| crystal | symmetry | case | theory | remark | result |
|---|---|---|---|---|---|
| dihafnium nitride (Hf2N) | I41/amd | - | SevenNet-l3i5 (machine-learned potential) | - | ΔEf -1.26 eV/atom |
| Ag5Si | Amm2 | under uniaxial strain of +1% in the [100] direction | PBEsol | - | D(E) averaged from about 0.2 eV below to about 0.2 eV above EF 0.318 states/eV per atom; energy relative to the unstrained structure 0.419 meV per atom; stress along the uniaxial loading direction (positive for tension) 0.843 GPa |
| strontium trisulfide (SrS3) | Aea2 | (001) in-plane biaxial strain of -2.4% | HSE06 | doubtful: two programs disagree under PBEsol | effective mass of electrons 0.78 m_e |
| CuNb2Sb3 | P-4m2 | - | HSE06 | - | D(E) averaged from about 0.2 eV below to about 0.2 eV above EF 0.444 states/eV per atom; Voigt–Reuss–Hill shear modulus 82.55 GPa; aggregate Young's modulus Y (VRH) 205.4 GPa; C11 201.6 GPa; C12 107.3 GPa; C13 83.85 GPa |
| C4H5IN2O | P-1 | -4.5% biaxial strain in (010), no Poisson relaxation | HISS+SOC | - | calculated minimum direct band gap 5.346 eV |
| Ti2Nb2WRu3 | P4mm | P4mm atomic arrangement with 33% mixed pairs | r2SCAN+rVV10 | - | D(E) averaged from about 0.4 eV below to about 0.4 eV above EF 0.542 states/eV per atom |
| PbHgSSe | Cm | - | PBEsol | - | lattice constant a 14.18 angstrom; lattice constant b 4.144 angstrom; unit cell dimension c 7.007 angstrom; density ρ 8.539 g cm⁻³; average nearest-neighbour interatomic distance 2.674 angstrom; β (conventional cell) 101.4 degrees |
| ZrNiGe4 | P4/mmm | +1% biaxial strain in the (001) plane | PBEsol | - | D(E) averaged from about 0.2 eV below to about 0.2 eV above EF 0.449 states/eV per atom; energy relative to the unstrained structure 1.243 meV per atom; ⟨σ∥⟩ (tension positive) 1.341 GPa |
| NaCl3 | R-3m | +0.5% uniaxial strain along [1-100] | MS1 | doubtful: the cells may differ in a second way, such as a distortion that only some of them made, so their differences needn't come from the stated change | mh* (harmonic average over directions) 2.581 m_e; energy relative to the unstrained structure -0.531 meV per atom; stress along the uniaxial loading direction (positive for tension) 0.262 GPa |
| KAg3CdC6N6 | P312 | - | evGW0@r2SCAN | - | calculated bandgap 5.35 eV |
| CsAuZnSe2 | Cmme | - | r2SCAN | - | effective mass of electrons 0.34 m_e |
| Sr2ZnAg4Ga3 | P-4m2 | - | PET-OMAD-S (machine-learned potential) | - | C44 23.97 GPa; ν (Hill average) 0.361; vL (polycrystal) 3.523 km/s; transverse wave speed cT in a polycrystalline solid 1.642 km/s; Debye temperature derived from elastic moduli 199.3 K |
| Y2BiS | Fd-3m | - | PET-OMat-S (machine-learned potential) | - | ΔEf -1.39 eV/atom |
| PbGeSeO6 | P312 | - | MACE-MPA-0 (machine-learned potential) | - | C44 36.41 GPa; ν (Hill average) 0.298; vL (polycrystal) 5.130 km/s; transverse wave speed cT in a polycrystalline solid 2.750 km/s; Debye temperature derived from elastic moduli 385.6 K |
| Ca2HfNb3Ir4 | C222 | under 4 GPa | MGGAC | - | D(E) averaged from about 0.2 eV below to about 0.2 eV above EF 0.357 states/eV per atom |
| In2BiAs | P-4m2 | - | LDA | - | average volume per atom 32.3 Å³/atom |